Relaxed structures from a DFT study of a regular Si-N bond near the interface of nitrided SiO2 on Si(001)

They can include metastable forms and reference structures, such as a clean host or a free molecule. Learned potentials proposed many of the starting structures, and made any amorphous part.

A reaction's end (ClH6N9O79Si169), relaxed in r2SCAN:
264
Lattice="12.1738 0 0 0 12.1738 0 0.1774 0.0424 29.7856" pbc="T T T"
O 0.742 5.777 0.124
O 4.863 9.86 0.176
O 7.208 2.586 0.307
Si 10.684 11.706 0.346
Si 1.612 0.276 0.389
Si 8.753 3.051 0.561
Si 4.034 5.389 0.557
Si 10.759 7.89 0.618
Si 6.362 10.373 0.619
Si 5.779 1.9 0.67
O 1.281 3.429 0.67
Si 8.485 6.988 0.736
Si 3.416 9.291 0.728
Si 0.073 6.344 1.554
Si 9.784 1.257 1.731
Si 1.412 2.208 1.752
Si 10.929 9.875 1.835
Si 4.85 3.659 1.897
Si 8.607 4.962 1.895
Si 3.755 7.298 1.874
Si 7.345 8.643 1.902
Si 6.103 0.036 2.018
Si 2.416 10.934 1.989
Si 11.639 1.838 3.097
Si 10.56 5.44 3.087
Si 1.837 6.757 3.118
Si 8.026 0.62 3.223
Si 6.73 4.321 3.197
Si 5.554 7.922 3.241
Si 3.079 2.969 3.252
Si 9.152 9.283 3.257
Si 0.589 10.302 3.258
Si 4.239 11.643 3.311
Si 9.853 7.325 4.444
Si 0.032 0.03 4.532
Si 7.376 2.478 4.534
Si 11.055 3.649 4.516
Si 2.428 4.886 4.48
Si 6.143 6.107 4.595
Si 1.248 8.503 4.586
Si 4.897 9.76 4.572
Si 3.701 1.251 4.692
Si 8.573 11.031 4.664
Si 5.573 1.866 5.948
Si 9.207 3.085 5.884
Si 0.661 4.28 5.905
Si 4.266 5.493 5.875
Si 8.021 6.722 5.862
Si 11.598 7.918 5.915
Si 3.083 9.136 5.923
Si 6.719 10.384 5.94
Si 1.835 0.626 5.95
Si 10.427 11.616 5.958
Si 7.372 8.535 7.245
Si 6.138 0.028 7.302
Si 9.803 1.274 7.277
Si 1.261 2.475 7.286
Si 4.914 3.697 7.27
Si 8.6 4.912 7.255
Si 0.045 6.103 7.27
Si 3.689 7.306 7.27
Si 11.018 9.755 7.278
Si 2.47 10.961 7.278
Si 7.983 0.636 8.625
Si 11.618 1.874 8.645
Si 3.092 3.077 8.637
Si 6.75 4.321 8.611
Si 10.407 5.52 8.636
Si 1.868 6.712 8.639
Si 5.535 7.921 8.607
Si 9.18 9.153 8.622
Si 0.667 10.342 8.646
Si 4.297 11.586 8.63
Si 7.366 2.476 9.946
Si 0.06 0.018 9.964
Si 3.684 1.238 9.975
Si 11.031 3.71 9.989
Si 2.506 4.909 10.014
Si 6.149 6.132 10.006
Si 9.788 7.342 10.003
Si 1.26 8.522 10.022
Si 4.902 9.744 9.973
Si 8.576 10.975 9.976
Si 1.87 0.61 11.344
Si 5.529 1.863 11.28
Si 9.194 3.102 11.298
Si 6.732 10.362 11.31
Si 10.42 11.57 11.312
Si 0.68 4.295 11.364
Si 4.326 5.553 11.389
Si 7.971 6.733 11.376
Si 11.599 7.941 11.387
Si 3.086 9.137 11.375
Si 6.084 0.023 12.618
Si 9.833 1.262 12.587
Si 1.311 2.449 12.689
Si 4.987 3.685 12.658
Si 8.59 4.884 12.713
Si 12.218 6.105 12.734
Si 7.347 8.572 12.716
Si 10.997 9.785 12.743
Si 2.425 10.95 12.73
Si 3.711 7.372 12.808
Si 7.963 0.676 13.835
Si 11.643 1.808 13.997
Si 3.187 3.065 13.99
Si 4.27 11.575 14.019
Si 6.781 4.259 14.078
Si 10.411 5.434 14.096
Si 1.826 6.747 14.123
Si 9.159 9.193 14.08
Si 5.575 8.006 14.16
Si 0.614 10.364 14.174
Si 7.414 2.377 15.345
Si 2.524 4.853 15.335
Si 8.537 11.148 15.285
Si 3.756 1.246 15.362
Si 11.028 3.562 15.423
Si 6.186 6.073 15.433
Si 9.784 7.299 15.361
Si 12.19 0.062 15.504
Si 4.966 9.901 15.527
Si 1.179 8.535 15.578
Si 5.755 1.303 16.603
Si 0.849 3.873 16.63
Si 4.205 5.836 16.647
Si 1.861 0.94 16.715
Si 9.375 2.426 16.652
Si 7.927 6.981 16.712
Si 6.625 11.248 16.665
Si 10.125 12.19 16.677
Si 3.193 8.902 16.771
Si 11.368 8.102 16.863
H 10.787 9.472 16.904
O 3.72 7.366 16.971
O 7.243 8.497 17.001
O 1.374 2.43 17.246
O 0.578 4.913 17.856
H 5.585 1.855 17.973
O 2.322 12.177 17.985
O 9.054 3.24 18.088
O 4.361 5.155 18.125
N 9.98 11.368 18.236
N 7.204 10.833 18.321
N 3.02 9.51 18.414
O 0.42 10.487 18.379
Si 7.062 9.132 18.5
Si 1.964 10.816 18.796
Si 8.418 6.708 19.015
O 5.596 8.794 19.045
Si 8.483 11.697 19.072
Si 11.185 7.494 19.218
Si 11.208 10.598 19.212
O 8.207 1.125 19.265
Si 0.825 5.216 19.42
O 8.168 8.313 19.384
Si 8.398 2.728 19.485
Si 3.844 5.574 19.61
O 7.147 5.893 19.572
O 0.447 6.801 19.643
Si 4.082 8.751 19.571
N 9.961 6.227 19.67
O 6.921 3.323 19.845
O 2.361 4.932 19.811
O 3.746 7.181 19.77
N 10.983 9.033 20.063
O 11.901 4.359 20.246
O 1.978 11.055 20.393
O 11.338 11.712 20.404
Si 6.539 4.75 20.529
O 4.933 4.926 20.626
O 8.748 11.175 20.588
Si 10.389 4.812 20.689
N 9.396 3.327 20.788
O 3.994 9.573 20.973
H 1.608 7.299 21.177
Si 10.065 11.695 21.415
Si 2.904 10.585 21.635
Si 10.706 9.039 21.801
O 7.306 4.981 21.94
O 9.808 0.925 22.069
O 10.545 5.341 22.235
Cl 2.18 6.735 22.18
O 9.406 8.186 22.24
Si 9.285 2.422 22.302
O 3.488 11.946 22.282
O 10.421 10.517 22.432
O 11.992 8.529 22.643
O 2.123 9.777 22.777
O 7.822 2.241 23.023
O 5.829 0.512 23.074
O 10.345 3.022 23.345
Si 7.043 5.625 23.399
Si 11.007 4.478 23.536
O 5.451 5.484 23.528
Si 4.296 0.314 23.56
O 0.434 4.356 23.642
O 7.427 7.193 23.552
Si 8.739 8.144 23.73
Si 0.919 9.174 23.651
Si 6.979 1.216 23.976
O 2.939 5.096 24.105
O 3.852 1.762 24.184
O 8.403 9.623 24.329
O 7.911 0.045 24.53
O 7.819 4.759 24.527
O 0.349 10.398 24.525
Si 4.401 5.365 24.72
H 9.67 7.501 24.652
O 1.366 8.043 24.712
O 4.141 11.381 24.735
Si 1.562 4.581 24.767
O 10.395 5.048 24.915
O 10.263 11.489 25.12
Si 8.722 10.989 25.159
O 6.192 1.907 25.256
Si 4.64 2.415 25.477
O 1.823 3.244 25.622
O 4.722 4.034 25.584
Si 8.997 4.643 25.639
O 4.499 6.741 25.56
Si 11.649 10.956 25.743
O 1.098 5.666 25.84
O 5.329 9.357 25.876
Si 0.869 7.229 26.011
Si 4.332 10.623 26.134
O 9.078 3.147 26.255
O 11.469 7.377 26.308
Si 5.245 7.845 26.487
O 0.341 12.067 26.527
O 2.949 9.975 26.704
O 8.331 10.767 26.711
O 8.718 5.662 26.84
O 6.728 7.352 26.816
N 3.766 1.998 26.926
O 11.264 9.857 26.855
Si 2.293 2.897 27.13
O 1.685 7.737 27.299
O 9.192 8.212 27.276
Si 10.791 8.409 27.34
O 4.84 11.701 27.252
O 10.813 1.519 27.522
Si 8.141 7.006 27.494
Si 9.4 2.28 27.594
Si 12.241 0.842 27.81
N 8.242 1.055 27.848
H 7.277 1.35 27.759
O 1.176 1.996 27.833
O 4.286 7.965 27.791
Si 2.847 8.731 27.752
Si 4.207 0.794 28.067
O 2.354 4.232 28.073
Si 8.439 11.555 28.123
O 9.517 3.335 28.838
O 11.327 8.162 28.829
O 9.868 11.323 28.885
O 2.953 0.356 28.997
O 5.351 1.432 29.019
O 7.297 10.871 29.042
O 7.935 6.77 29.066
H 5.114 5.626 29.177
O 2.552 9.216 29.251
N 0.205 0.082 29.378
Si 2.092 4.706 29.62

A reaction's end (ClH6N9O79Si169), relaxed in r2SCAN:
264
Lattice="12.1738 0 0 0 12.1738 0 0.1774 0.0424 29.7856" pbc="T T T"
O 0.757 5.778 0.129
O 4.853 9.852 0.168
O 7.219 2.587 0.3
Si 10.691 11.705 0.34
Si 1.61 0.277 0.378
Si 8.768 3.042 0.556
Si 4.043 5.386 0.563
Si 10.768 7.876 0.603
Si 6.358 10.359 0.6
Si 5.793 1.898 0.669
O 1.28 3.429 0.674
Si 8.489 6.998 0.74
Si 3.41 9.275 0.729
Si 0.082 6.343 1.557
Si 9.793 1.253 1.733
Si 1.413 2.205 1.753
Si 10.942 9.87 1.816
Si 4.861 3.656 1.897
Si 8.616 4.96 1.882
Si 3.765 7.293 1.883
Si 7.348 8.648 1.907
Si 6.116 0.027 2.005
Si 2.419 10.934 1.977
Si 11.644 1.841 3.099
Si 10.564 5.444 3.085
Si 1.843 6.76 3.123
Si 8.033 0.618 3.22
Si 3.085 2.969 3.248
Si 6.742 4.323 3.193
Si 5.561 7.925 3.248
Si 9.164 9.289 3.249
Si 0.594 10.305 3.251
Si 4.247 11.643 3.298
Si 9.859 7.332 4.442
Si 0.037 0.032 4.53
Si 7.384 2.48 4.53
Si 11.06 3.655 4.515
Si 2.435 4.887 4.479
Si 6.153 6.109 4.596
Si 1.255 8.51 4.586
Si 4.903 9.767 4.572
Si 3.709 1.25 4.685
Si 8.584 11.034 4.663
Si 1.841 0.632 5.945
Si 5.578 1.872 5.945
Si 9.212 3.094 5.883
Si 0.666 4.289 5.904
Si 4.273 5.5 5.875
Si 8.029 6.732 5.864
Si 11.603 7.929 5.915
Si 3.088 9.146 5.925
Si 6.727 10.391 5.939
Si 10.432 11.626 5.96
Si 7.379 8.546 7.25
Si 6.144 0.038 7.301
Si 9.809 1.288 7.278
Si 1.268 2.483 7.281
Si 4.921 3.705 7.268
Si 8.607 4.923 7.256
Si 0.052 6.115 7.269
Si 3.696 7.316 7.27
Si 11.024 9.768 7.281
Si 2.473 10.972 7.278
Si 7.985 0.657 8.624
Si 11.626 1.889 8.643
Si 3.097 3.091 8.635
Si 6.755 4.334 8.611
Si 10.415 5.534 8.638
Si 1.873 6.727 8.64
Si 5.539 7.935 8.61
Si 9.187 9.17 8.627
Si 4.298 11.601 8.629
Si 0.671 10.36 8.651
Si 0.066 0.04 9.97
Si 3.686 1.255 9.976
Si 7.367 2.494 9.953
Si 11.043 3.725 9.988
Si 2.511 4.924 10.014
Si 6.152 6.145 10.008
Si 9.8 7.357 10.008
Si 1.264 8.538 10.024
Si 4.9 9.761 9.973
Si 8.583 11.001 9.975
Si 5.522 1.889 11.286
Si 9.204 3.117 11.294
Si 6.731 10.399 11.299
Si 10.423 11.599 11.317
Si 1.875 0.641 11.354
Si 0.689 4.312 11.37
Si 4.328 5.571 11.393
Si 7.978 6.751 11.373
Si 11.611 7.956 11.399
Si 3.084 9.156 11.381
Si 6.082 0.053 12.624
Si 9.845 1.29 12.603
Si 1.319 2.478 12.71
Si 4.97 3.705 12.673
Si 8.605 4.899 12.704
Si 12.238 6.12 12.748
Si 7.348 8.609 12.688
Si 11.006 9.812 12.742
Si 2.428 10.977 12.731
Si 3.705 7.386 12.813
Si 7.963 0.713 13.838
Si 11.65 1.847 14.022
Si 3.174 3.111 14.04
Si 4.264 11.612 14.027
Si 6.791 4.272 14.056
Si 10.427 5.434 14.096
Si 5.579 8.056 14.129
Si 9.15 9.231 14.057
Si 1.841 6.741 14.16
Si 0.617 10.402 14.175
Si 9.784 7.323 15.31
Si 8.533 11.178 15.28
Si 3.743 1.274 15.385
Si 7.416 2.411 15.357
Si 2.522 4.871 15.443
Si 6.194 6.112 15.359
Si 12.2 0.096 15.521
Si 11.066 3.6 15.467
Si 4.958 9.93 15.522
Si 1.187 8.565 15.563
Si 5.752 1.332 16.608
Si 4.275 5.885 16.641
Si 7.928 7.004 16.642
Si 10.12 0.056 16.667
Si 9.383 2.467 16.658
Si 6.618 11.276 16.657
Si 1.858 0.978 16.764
Si 0.833 3.938 16.794
Si 11.335 8.191 16.786
Si 3.189 8.924 16.773
H 10.76 9.562 16.811
O 3.734 7.397 16.963
O 7.261 8.508 16.983
O 1.36 2.448 17.31
H 5.59 1.871 17.984
O 0.461 4.938 17.985
O 2.334 12.192 18.018
O 9.06 3.256 18.117
O 4.673 5.303 18.108
N 9.969 11.402 18.225
N 7.194 10.839 18.315
N 3.003 9.511 18.417
O 0.411 10.535 18.369
Si 7.032 9.145 18.474
Si 1.962 10.821 18.809
Si 8.342 6.721 18.96
O 5.566 8.78 18.987
Si 11.244 7.638 19.128
Si 8.474 11.695 19.067
Si 11.206 10.675 19.201
O 8.187 1.117 19.264
O 2.49 4.86 19.343
O 0.448 6.917 19.441
O 8.123 8.309 19.373
Si 8.389 2.711 19.493
Si 3.914 5.581 19.534
Si 0.925 5.325 19.61
O 7.148 5.872 19.585
Si 4.065 8.731 19.568
O 3.753 7.171 19.826
O 6.918 3.306 19.855
N 9.884 6.35 19.881
N 10.978 9.105 20.04
O 11.849 4.352 20.179
O 1.952 11.011 20.415
O 11.321 11.779 20.402
Si 6.522 4.726 20.538
O 4.926 4.905 20.623
O 8.75 11.167 20.582
H 9.63 6.87 20.749
N 9.378 3.276 20.82
Si 10.415 4.699 20.756
O 4.033 9.59 20.949
Si 10.055 11.704 21.418
Si 2.912 10.544 21.634
Cl 1.557 5.885 21.671
Si 10.763 9.068 21.781
O 7.297 4.957 21.948
O 9.759 0.898 22.121
O 9.457 8.179 22.186
Si 9.22 2.389 22.342
O 10.515 5.277 22.281
O 3.46 11.914 22.295
O 10.455 10.527 22.424
O 12.029 8.517 22.604
O 2.185 9.676 22.772
O 7.742 2.212 23.015
O 5.819 0.414 23.119
O 10.242 2.994 23.414
Si 7.016 5.624 23.397
O 5.419 5.548 23.501
O 7.471 7.18 23.501
Si 4.269 0.275 23.574
Si 10.956 4.425 23.606
Si 0.972 9.08 23.633
Si 8.774 8.133 23.691
O 0.357 4.211 23.76
Si 6.957 1.164 23.996
O 2.882 5.159 24.117
O 3.849 1.738 24.171
O 8.431 9.612 24.286
O 7.958 0.042 24.534
O 7.75 4.758 24.554
H 9.718 7.494 24.599
O 1.426 7.87 24.602
O 0.412 10.254 24.588
Si 4.365 5.38 24.69
Si 1.544 4.556 24.783
O 4.074 11.361 24.758
O 10.324 5.053 24.947
Si 8.764 10.966 25.14
O 10.318 11.418 25.083
O 6.177 1.865 25.269
Si 4.63 2.405 25.461
O 4.72 4.024 25.507
O 1.893 3.23 25.621
O 4.497 6.727 25.576
Si 8.931 4.626 25.665
Si 11.693 10.901 25.752
O 1.034 5.603 25.883
O 5.305 9.351 25.876
Si 0.886 7.183 25.965
O 11.492 7.437 26.221
Si 4.309 10.612 26.152
O 9.03 3.124 26.262
Si 5.236 7.839 26.491
O 0.369 12.05 26.502
O 2.933 9.97 26.738
O 8.373 10.745 26.692
O 6.73 7.375 26.809
N 3.786 1.999 26.931
O 8.662 5.63 26.879
O 11.274 9.873 26.921
Si 2.312 2.889 27.137
O 1.694 7.719 27.246
O 9.213 8.182 27.235
Si 10.81 8.394 27.321
O 4.84 11.691 27.257
O 10.806 1.484 27.475
Si 8.133 7.012 27.496
Si 9.395 2.249 27.586
Si 12.245 0.829 27.781
N 8.237 1.027 27.848
H 7.272 1.323 27.761
O 1.168 1.995 27.811
O 4.285 7.954 27.801
Si 2.838 8.705 27.758
Si 4.22 0.792 28.067
O 2.37 4.219 28.086
Si 8.443 11.527 28.112
O 9.542 3.298 28.832
O 11.333 8.076 28.802
O 9.859 11.31 28.898
O 2.956 0.368 28.991
O 5.364 1.422 29.022
O 7.29 10.829 29.01
O 7.927 6.817 29.071
H 5.12 5.626 29.181
O 2.531 9.162 29.264
N 0.206 0.081 29.358
Si 2.102 4.703 29.628

A reaction's end (ClH6N9O79Si169), relaxed in r2SCAN:
264
Lattice="12.1738 0 0 0 12.1738 0 0.1774 0.0424 29.7856" pbc="T T T"
O 0.748 5.771 0.13
O 4.854 9.853 0.173
O 7.205 2.576 0.308
Si 1.607 0.267 0.388
Si 10.674 11.706 0.353
Si 8.749 3.046 0.562
Si 4.038 5.382 0.558
Si 10.759 7.866 0.612
Si 6.352 10.368 0.617
Si 5.774 1.894 0.672
O 1.285 3.421 0.669
Si 8.482 6.981 0.739
Si 3.407 9.284 0.722
Si 0.073 6.33 1.561
Si 9.783 1.257 1.738
Si 1.412 2.201 1.752
Si 10.929 9.862 1.818
Si 4.851 3.654 1.9
Si 8.604 4.954 1.898
Si 3.75 7.293 1.87
Si 7.341 8.639 1.899
Si 6.099 0.029 2.018
Si 2.411 10.926 1.987
Si 11.64 1.834 3.099
Si 10.558 5.43 3.09
Si 1.837 6.751 3.121
Si 8.023 0.614 3.224
Si 6.729 4.315 3.201
Si 5.55 7.918 3.238
Si 9.154 9.274 3.249
Si 3.078 2.963 3.253
Si 0.583 10.293 3.252
Si 4.235 11.636 3.31
Si 9.852 7.318 4.443
Si 0.031 0.022 4.529
Si 7.375 2.472 4.536
Si 11.056 3.642 4.52
Si 2.428 4.879 4.481
Si 6.141 6.103 4.594
Si 1.247 8.498 4.586
Si 4.896 9.755 4.571
Si 3.699 1.244 4.692
Si 8.576 11.023 4.659
Si 1.833 0.62 5.949
Si 5.572 1.86 5.949
Si 9.206 3.079 5.885
Si 0.661 4.276 5.907
Si 4.266 5.488 5.876
Si 8.021 6.718 5.861
Si 11.597 7.913 5.914
Si 3.082 9.131 5.923
Si 6.721 10.378 5.936
Si 10.426 11.61 5.956
Si 7.373 8.531 7.245
Si 6.14 0.022 7.301
Si 9.804 1.268 7.278
Si 1.261 2.469 7.286
Si 4.914 3.692 7.27
Si 8.599 4.908 7.254
Si 0.045 6.099 7.271
Si 3.689 7.302 7.27
Si 11.019 9.75 7.277
Si 2.471 10.957 7.278
Si 7.984 0.632 8.625
Si 11.618 1.87 8.644
Si 3.093 3.073 8.637
Si 6.75 4.317 8.611
Si 10.407 5.517 8.636
Si 1.868 6.709 8.64
Si 5.536 7.918 8.606
Si 9.181 9.15 8.621
Si 0.668 10.338 8.646
Si 4.299 11.582 8.629
Si 7.368 2.473 9.946
Si 0.061 0.014 9.964
Si 3.687 1.234 9.975
Si 11.033 3.707 9.988
Si 2.507 4.906 10.014
Si 6.15 6.129 10.006
Si 9.788 7.339 10.002
Si 1.262 8.518 10.022
Si 4.904 9.74 9.973
Si 8.579 10.973 9.977
Si 1.873 0.607 11.343
Si 5.531 1.86 11.28
Si 9.196 3.1 11.298
Si 6.734 10.359 11.31
Si 10.422 11.569 11.313
Si 0.68 4.293 11.364
Si 4.328 5.551 11.389
Si 7.973 6.73 11.376
Si 11.599 7.938 11.386
Si 3.088 9.134 11.374
Si 6.089 0.021 12.618
Si 9.837 1.263 12.59
Si 1.313 2.446 12.686
Si 4.99 3.684 12.657
Si 8.594 4.881 12.713
Si 12.216 6.104 12.733
Si 7.349 8.57 12.716
Si 11 9.784 12.743
Si 2.428 10.948 12.73
Si 3.713 7.369 12.808
Si 7.967 0.676 13.836
Si 11.647 1.812 14
Si 3.188 3.063 13.987
Si 4.274 11.572 14.018
Si 6.785 4.257 14.078
Si 10.413 5.435 14.1
Si 1.825 6.747 14.12
Si 9.162 9.193 14.079
Si 5.578 8.004 14.161
Si 0.617 10.363 14.172
Si 7.419 2.377 15.346
Si 2.52 4.851 15.328
Si 8.542 11.147 15.284
Si 3.761 1.245 15.357
Si 11.038 3.567 15.431
Si 6.19 6.07 15.434
Si 9.786 7.302 15.364
Si 12.194 0.061 15.5
Si 4.972 9.9 15.527
Si 1.181 8.533 15.577
Si 5.759 1.302 16.602
Si 0.859 3.876 16.648
Si 4.202 5.829 16.635
Si 1.867 0.939 16.707
Si 9.382 2.425 16.652
Si 7.927 6.986 16.715
Si 6.632 11.248 16.665
Si 10.132 12.187 16.677
Si 3.197 8.899 16.768
Si 11.374 8.1 16.867
H 10.793 9.471 16.904
O 3.729 7.363 16.958
O 7.229 8.493 17.009
O 1.383 2.425 17.245
O 0.611 4.905 17.884
H 5.587 1.854 17.972
O 2.33 12.172 17.973
O 9.069 3.237 18.09
O 4.34 5.128 18.105
N 9.988 11.368 18.236
N 7.216 10.836 18.32
N 3.022 9.509 18.41
O 0.424 10.486 18.374
Si 7.064 9.136 18.507
Si 1.967 10.816 18.79
Si 8.428 6.712 19.015
O 5.6 8.826 19.07
Si 8.494 11.695 19.074
Si 11.204 7.492 19.224
Si 11.214 10.597 19.212
O 8.221 1.123 19.271
Si 0.84 5.234 19.449
O 8.171 8.315 19.385
Si 8.413 2.725 19.487
Si 3.853 5.563 19.595
O 7.158 5.893 19.568
Si 4.079 8.755 19.572
N 9.967 6.229 19.671
O 0.453 6.807 19.653
O 3.78 7.173 19.722
O 6.936 3.32 19.84
O 2.372 4.943 19.854
N 10.982 9.034 20.061
O 11.913 4.37 20.27
O 1.979 11.075 20.383
O 11.345 11.713 20.403
Si 6.549 4.747 20.52
O 4.946 4.918 20.608
O 8.76 11.171 20.591
Si 10.396 4.818 20.691
N 9.409 3.325 20.791
O 3.969 9.572 20.978
Si 10.077 11.691 21.417
Si 2.892 10.602 21.631
Si 10.71 9.03 21.796
O 7.305 4.976 21.938
O 9.816 0.918 22.078
Cl 2.549 6.98 22.057
O 10.529 5.351 22.241
O 9.401 8.191 22.24
Si 9.304 2.421 22.304
O 3.508 11.957 22.267
O 10.444 10.512 22.433
O 11.992 8.505 22.641
O 2.077 9.869 22.805
O 7.846 2.25 23.04
O 5.843 0.535 23.066
O 10.374 3.021 23.341
H 2.211 6.924 23.292
Si 7.031 5.621 23.392
Si 4.31 0.324 23.547
Si 11.005 4.49 23.534
O 5.442 5.45 23.531
O 7.399 7.196 23.532
O 0.438 4.405 23.639
Si 0.902 9.171 23.642
Si 8.717 8.14 23.72
Si 6.99 1.224 23.98
O 3.855 1.766 24.182
O 2.914 5.111 24.16
O 8.388 9.619 24.327
O 7.913 0.046 24.534
O 7.818 4.772 24.527
H 9.63 7.482 24.648
O 1.405 7.963 24.625
O 0.324 10.294 24.624
Si 4.399 5.358 24.731
O 4.168 11.387 24.722
Si 1.537 4.578 24.8
O 10.394 5.046 24.92
O 10.258 11.461 25.134
Si 8.71 10.979 25.163
O 6.195 1.91 25.261
Si 4.64 2.411 25.481
O 4.511 6.746 25.55
O 1.788 3.232 25.637
O 4.713 4.029 25.6
Si 8.993 4.644 25.639
Si 11.629 10.94 25.798
O 1.053 5.663 25.872
O 5.34 9.361 25.871
Si 0.866 7.239 25.98
Si 4.348 10.633 26.123
O 11.472 7.475 26.229
O 9.07 3.147 26.252
Si 5.251 7.85 26.482
O 0.337 12.075 26.529
O 2.96 9.991 26.688
O 8.315 10.762 26.715
O 8.721 5.661 26.843
O 6.729 7.353 26.82
N 3.756 1.99 26.924
O 11.236 9.904 26.966
Si 2.286 2.889 27.139
O 4.85 11.707 27.247
O 1.681 7.774 27.253
O 9.191 8.209 27.276
Si 10.788 8.416 27.346
O 10.805 1.519 27.524
Si 8.141 7.004 27.497
Si 9.391 2.279 27.591
H 7.267 1.351 27.717
Si 2.85 8.748 27.735
Si 12.233 0.843 27.818
N 8.229 1.057 27.833
O 4.281 7.969 27.778
O 1.171 1.994 27.853
Si 4.202 0.789 28.068
O 2.356 4.229 28.073
Si 8.421 11.558 28.124
O 9.508 3.332 28.837
O 11.332 8.066 28.812
O 9.84 11.339 28.903
O 2.947 0.34 28.992
O 5.338 1.435 29.022
O 7.276 10.873 29.037
O 7.935 6.764 29.067
H 5.116 5.62 29.177
O 2.546 9.215 29.238
N 0.196 0.077 29.381
Si 2.096 4.7 29.623
